ordered Sn0.3Ge0.7 [#160] was studied in r2SCAN, where its lowest optical phonon at the zone centre (negative if imaginary) equals 32.85 cm⁻¹. Within PET-MAD-S 1.6 (machine-learned potential), Zr2VMo2 intermetallic [#166] (on the lattice of Ti2VMo2) is found to have a lowest optical phonon at the zone centre (negative if imaginary) of 157.2 cm⁻¹. ScRu3C [Pm-3m] was studied in SOGGA, where its lowest optical phonon at the zone centre (negative if imaginary) equals 132.4 cm⁻¹. lanthanum indium telluride (LaInTe) [#129] was studied in HSE06, where its lowest optical phonon at the zone centre (negative if imaginary) equals 37.52 cm⁻¹. Within PBEsol, Br1 Cl5 Cs2 Ge1 [#107] is found to have a lowest optical phonon at the zone centre (negative if imaginary) of 45.77 cm⁻¹, a mean electronic relative permittivity of 3.113 and a long-wavelength refractive index (mean over directions) of 1.764. Within r2SCAN+D3(BJ), Br2 H1 K1 [#166] (on the lattice of KHCl2) is found to have a lowest optical phonon at the zone centre (negative if imaginary) of 79.68 cm⁻¹, a mean electronic relative permittivity of 2.531, a long-wavelength refractive index (mean over directions) of 1.591 and a birefringence (extraordinary less ordinary index) of 0.266. corundum-type In2S3 (+3% shear strain between [0001] and [1-100]) was studied in PET-OMAD-S (machine-learned potential), where its lowest optical phonon at the zone centre (negative if imaginary) equals 59.51 cm⁻¹. Within PBEsol, tetragonal AgInSe2 is found to have a lowest optical phonon at the zone centre (negative if imaginary) of 26.08 cm⁻¹ and a lattice thermal conductivity along the c axis at 300 K of 1.325 W/(m K). In the lab, it shows a thermal conductivity of 3 W/(m K) (298 K). Within r2SCAN, RhPt2Sn intermetallic [#123] (-1.2% uniaxial strain along [110]) is found to have a lowest optical phonon at the zone centre (negative if imaginary) of 97.30 cm⁻¹. Within r2SCAN, sodium tantalum bismuth oxide (Na2TaBiO6) [#146] (-1.6% biaxial strain in the (0001) plane) is found to have a lowest optical phonon at the zone centre (negative if imaginary) of 107.6 cm⁻¹, a mean electronic relative permittivity of 5.008, a long-wavelength refractive index (mean over directions) of 2.238 and a birefringence (extraordinary less ordinary index) of 0.054. Within PET-MAD-S 1.6 (machine-learned potential), Ge3C [P3m1] is found to have a lowest optical phonon at the zone centre (negative if imaginary) of 92.33 cm⁻¹. Within r2SCAN, Rb2HOBr [P21/m] (+0.5% uniaxial strain along [001]) is found to have a lowest optical phonon at the zone centre (negative if imaginary) of 36.67 cm⁻¹, a mean electronic relative permittivity of 2.411 and a long-wavelength refractive index (mean over directions) of 1.553. zirconium titanium nitride (ZrTi2N3) [#123] was studied in PBEsol, where its lowest optical phonon at the zone centre (negative if imaginary) equals 111.1 cm⁻¹. Within r2SCAN, Mn2FeNi intermetallic [#25] (at 2 GPa) is found to have a lowest optical phonon at the zone centre (negative if imaginary) of 147.1 cm⁻¹. Within EAM (force field), Ag7Al intermetallic [#225] is found to have a lowest optical phonon at the zone centre (negative if imaginary) of 63.38 cm⁻¹. NaCuAl2Se4 [I-4] was studied in PBEsol, where its lowest optical phonon at the zone centre (negative if imaginary) equals 48.54 cm⁻¹, its mean electronic relative permittivity equals 6.488 and its long-wavelength refractive index (mean over directions) equals 2.547. hafnium indium nitride (Hf2InN) [#160] was studied in PBEsol, where its lowest optical phonon at the zone centre (negative if imaginary) equals 78.78 cm⁻¹, its resistivity from phonons at 300 K (in the basal plane) equals 18.57 μΩ cm, its resistivity from phonons at 300 K (along c) equals 44.28 μΩ cm, its electron-phonon coupling constant λ equals 0.325 and its electrons' mean free path at 300 K equals 7.705 nm. Within Stillinger-Weber (force field), Hg2SSe [P3m1] is found to have a lowest optical phonon at the zone centre (negative if imaginary) of 49.95 cm⁻¹. WNi3In2 intermetallic [#123] was studied in HSE06, where its lowest optical phonon at the zone centre (negative if imaginary) equals 84.79 cm⁻¹. Within r2SCAN, hafnium copper silicide (HfCuSi2) [#129] is found to have a lowest optical phonon at the zone centre (negative if imaginary) of 108.2 cm⁻¹. As1 Cl5 Fr2 [#107] (-0.75% biaxial strain in the (001) plane) was studied in r2SCAN, where its lowest optical phonon at the zone centre (negative if imaginary) equals 30.25 cm⁻¹, its mean electronic relative permittivity equals 2.792, its long-wavelength refractive index (mean over directions) equals 1.671 and its birefringence (extraordinary less ordinary index) equals -0.121. strontium iron tantalum oxide (Sr2FeTaO6) [#225] was studied in HSE06 (remark: not the ground state), where its lowest optical phonon at the zone centre (negative if imaginary) equals -118.9 cm⁻¹. TiRuNiAl intermetallic [#216] was studied in optPBE-vdW, where its lowest optical phonon at the zone centre (negative if imaginary) equals 186.6 cm⁻¹. NbNi [P4/mmm] was studied in LDA, where its lowest optical phonon at the zone centre (negative if imaginary) equals 189.1 cm⁻¹.